When FOTi (P2/m) is calculated with r2SCAN+U, the stiffness coefficient c46 is -15.7 GPa. When DyGeIr (Pnma) is calculated with r²SCAN, the stiffness coefficient c11 is 231 GPa, the stiffness coefficient c12 is 75.0 GPa, the stiffness coefficient c13 is 112 GPa, the stiffness coefficient c22 is 246 GPa, the stiffness coefficient c23 is 132 GPa and the stiffness coefficient c33 is 218 GPa. We ran r²SCAN on Ge₂Pt₃ (Pnma) and found that its stiffness coefficient c44 is 58.1 GPa, its stiffness coefficient c55 is 44.4 GPa and its stiffness coefficient c66 is 75.0 GPa. When C₆H₃OP (Pnma) is calculated with r2SCAN+rVV10, the stiffness coefficient c44 is 10.9 GPa, the stiffness coefficient c55 is 3.7 GPa and the stiffness coefficient c66 is 2.6 GPa. When S₂TeZr (P2₁/m) is calculated with r2SCAN+rVV10, the stiffness coefficient c46 is -0.9 GPa. When AgScCr2O8 (I-4m2) is calculated with r²SCAN, the stiffness coefficient c11 is 180 GPa, the stiffness coefficient c12 is 45.5 GPa, the stiffness coefficient c13 is 86.9 GPa, the stiffness coefficient c33 is 227 GPa, the stiffness coefficient c44 is 24.7 GPa and the stiffness coefficient c66 is 13.7 GPa. We ran r²SCAN on Be₃(PO₄)₂·2H₂O (C2/c) and found that its stiffness coefficient c44 is 36.9 GPa, its stiffness coefficient c55 is 63.9 GPa, its stiffness coefficient c66 is 21.6 GPa, its stiffness coefficient c15 is 47.9 GPa, its stiffness coefficient c25 is 7.4 GPa and its stiffness coefficient c35 is 25.3 GPa. We ran r²SCAN on LaScGa2Al2 (P-3m1) and found that its stiffness coefficient c11 is 158 GPa, its stiffness coefficient c12 is 38.5 GPa, its stiffness coefficient c13 is 53.6 GPa, its stiffness coefficient c33 is 102 GPa, its stiffness coefficient c44 is 72.4 GPa and its stiffness coefficient c14 is -3.4 GPa.